Calculated properties

Sodium in an interstitial position in Pb2Se5 (P1, triclinic) was studied in r²SCAN+rVV10, against HSE06's band edges, where its defect's donor level, below the conduction-band bottom equals 0.60 eV, its defect's acceptor level, above the valence-band top equals 0.11 eV and its defect's deepest level, from the nearer band edge equals 0.11 eV.

Within DFT (r2SCAN), Sc2V4O9 (P-3c1, trigonal) is found to have a volume of 11 Å³ per atom.

NiTeO4 (P2_1/c, monoclinic) was studied in r²SCAN+U+rVV10, where its density equals 6.35 g/cm³ and its energy above competing phases equals -54 meV/atom.

CsZn4P3 (P4/mmm, tetragonal) was studied in DFT (r2SCAN), where its density equals 4.72 g/cm³, its energy above competing phases equals -45 meV/atom and its cohesive energy equals 2.51 eV/atom.

Within r²SCAN+U, cobalt in an interstitial position in Sr11LaFe6Mo6O36 (P1, triclinic) is found to have a binding energy of one added Co atom of -3.30 eV, a volume that one added Co atom takes up of 17.7 Å³ and a change of the cell's net moment with one Co atom added of -1 μB.

BaNbO2N (P4/mmm, tetragonal) was studied in r²SCAN+rVV10, where its net magnetic moment equals 0.0 μB per atom.

CoTiO3 (R-3) was studied in DFT (r2SCAN), where its bulk modulus equals 197 GPa.

Within hybrid DFT (HSE06), TiSn4O10 (P-1, triclinic) is found to have a calculated least direct gap of 3.70 eV and a calculated band gap with spin-orbit coupling of 3.71 eV.

A zinc-on-germanium substitution in Sn3GeO5 (P2_1, monoclinic) was studied in the study of a defect (r²SCAN, against HSE06's band edges, with one trapped carrier's self-interaction removed), where its defect's formation energy in mid-gap, under the growth that favours it equals 0.09 eV.

Within DFT (r2SCAN), HfTaC (I-4m2, tetragonal) (treated as non-magnetic) is found to have a formation energy of -0.6 eV per atom.

Gd2ZrO5 (C2/c, monoclinic) was studied in hybrid DFT (HSE06), where its calculated band gap equals 4.8 eV.

AcAlO3 (Pm-3m, cubic) was studied in a search for surface states (r²SCAN) (remark: may differ on a face or cut of like energy), where its calculated reach of empty surface states into the gap equals 0.00 eV, its calculated reach of filled surface states into the gap equals 0.12 eV and its calculated part of the gap that surface states fill equals 0.12 eV.

InTe3 (Cmcm) was studied in rev-vdW-DF2, where its volume equals 31 Å³ per atom.

Within HSE06, as a correction to r²SCAN+rVV10, the (102) surface of CuPN2 (I-42d, tetragonal) (remark: a learned potential puts a cut that couldn't be used 0.13 J/m² lower) is found to have an ionisation energy by HSE06 at the most stable face of 5.97 eV and an electron affinity by HSE06 of 2.70 eV.

The (312) surface of titanium diantimonide (TiSb2) (I4/mcm, tetragonal) was studied in r²SCAN+rVV10, where its work function equals 4.6 eV.

Within DFT (r2SCAN), Ca7Sn16TcO32 (Cm, monoclinic) is found to have a volume of 15 Å³ per atom.